Computed values

We ran PBEsol ΔSCF on HSE06 geometries on a Si atom (bonded to 2 H at 1.48 to 1.50 Å and 2 Si at 2.33 to 2.34 Å; bonded to the added H; 0.1 Å into the Si from the interface) at interstitial H (charge -1; 1.3 Å into the amorphous SiO2 from the interface) in a stack of SiO2 on Si(110) (remark: atoms' shifts narrowly missed their lab check; one small model of the interface; the frozen core made Si's shifts 12% too large in test molecules) and found that its core-level Si 2p binding-energy shift (relative to the same atom without the defect) is -0.44 eV, its initial-state part of the Si 2p shift (relative to the same atom without the defect) is -0.65 eV and its final-state (screening) part of the Si 2p shift (relative to the same atom without the defect) is 0.21 eV. We ran HSE06 ΔSCF on a Si atom (bonded to 3 O at 1.63 to 1.66 Å and 1 Si at 2.47 Å; 1.4 Å from the defect's centre; 5.7 Å into the amorphous SiO2 from the interface) at an O vacancy (charge 0; 4.9 Å into the amorphous SiO2 from the interface) in a stack of monoclinic HfO2(001) on amorphous SiO2 (remark: atoms' shifts narrowly missed their lab check; one small model of the interface; the frozen core made Si's shifts 12% too large in test molecules) and found that its core-level Si 2p binding-energy shift (relative to the same atom without the defect) is -0.63 eV.